DFT results

hybrid DFT (HSE06) gives the tantalum-oxygen pair (Ta$_\text{Hf}$–O$_\text{i}$) in HfO$_4$Zr (space group Pc) (polar orthorhombic phase, Hf and Zr in alternate (001) planes, charge -2, spin 1/2, about C1 symmetry, nucleus: Ta with 8 O at 2.00 to 2.65 Å, part of the defect and with the most spin) (remark: transition-metal guests' couplings missed their lab check; much of the isotropic part may be the PAW potential's error; the PAW potential made test molecules' isotropic parts too large; the orbital term is left out, and may be large; the isotropic part lacks core polarization; in a test radical the isotropic part was over 25% off the all-electron value) an isotropic ¹⁸¹Ta hyperfine coupling a of -393 MHz.